Simulation summary

| crystal | space group | system | method | result |
|---|---|---|---|---|
| Ta2Rh5Ni | Pbam | Pt substituting for Ni, 1 in 4 | r²SCAN | lattice constant a 5.424 Å; lattice constant b 10.84 Å; lattice constant c 3.865 Å; mean distance from the doped site to its 12 nearest neighbours 2.740 Å; change in volume per atom 0.968 % |
| In5N3P2 | #160 | - | r²SCAN | lattice constant a 3.767 Å; lattice constant c 47.02 Å; density 5.845 g/cm³; mean distance to the nearest neighbour 2.261 Å; shortest distance between two atoms 2.155 Å |
| Sc6GaZn | #38 | - | r²SCAN | lattice constant a 4.987 Å; lattice constant b 6.255 Å; lattice constant c 10.84 Å; density 3.978 g/cm³; mean distance to the nearest neighbour 3.029 Å; mean distance from Zn to its 12 nearest neighbours 3.087 Å |
| Ga5Al2P3As4 | P1 | Ge substituting for Al (next to 4 As), 1 in 4 | r²SCAN | lattice constant a 3.962 Å; lattice constant b 6.836 Å; lattice constant c 11.88 Å; mean distance from the doped site to its 4 nearest neighbours 2.498 Å; change in volume per atom 0.922 % |
| ordered In0.75Ga0.25P | #115 | B-on-Ga substitution, 1-in-4 replacement | r²SCAN | lattice constant a 4.046 Å; lattice constant c 11.55 Å; mean distance from the doped site to its 4 nearest neighbours 2.099 Å; change in volume per atom -2.807 % |
| TiSi4TaC6 | #156 | Ge-on-Si substitution (site 1 of 4), 1-in-16 replacement | r²SCAN | lattice constant a 3.167 Å; lattice constant c 15.90 Å; mean distance from the doped site to its 4 nearest neighbours 1.987 Å; change in volume per atom 0.599 % |
| Zr2HfPdSi4 | #6 | - | r²SCAN | lattice constant a 5.168 Å; lattice constant b 3.724 Å; lattice constant c 7.146 Å; density 7.001 g/cm³; mean distance to the nearest neighbour 2.537 Å; mean distance from Hf to its 7 nearest neighbours 2.729 Å |
| ordered Hg0.75Zn0.25Te | #121 | - | r²SCAN | lattice constant a 6.455 Å; lattice constant c 12.90 Å; density 7.277 g/cm³; mean distance to the nearest neighbour 2.727 Å; shortest distance between two atoms 2.658 Å |